Calculated properties

rhombohedral Li$_3$PuS$_3$ (space group R$\bar{3}$) | r2SCAN shifted to the HSE06 gap | refractive index in the long-wavelength limit: 2.11 | electronic dielectric constant: 4.46 | RI at 589 nm: 2.22 | long-wavelength birefringence: 0.061 | Δn at 589 nm: 0.124 | threshold energy for direct absorption of 1 per micrometer: 2.57 eV
triclinic TlC$_3$H$_2$S (space group P$\bar{1}$) | r²SCAN | average QTAIM atomic volume of Tl: 32.2 Å3 | average QTAIM atomic volume of C: 10.9 Å3 | average QTAIM atomic volume of H: 5.7 Å3 | average QTAIM atomic volume of S: 26.8 Å3
tetragonal La$_2$MgPd$_3$As$_4$ (space group P$\bar{4}$m2) | r²SCAN | ε′(633 nm): 7.5 | ε$_2$ at 633 nm: 15
Mn2FeAlO6 (space group P1) | r2SCAN+U | net magnetic moment μ: 0.3 μB/atom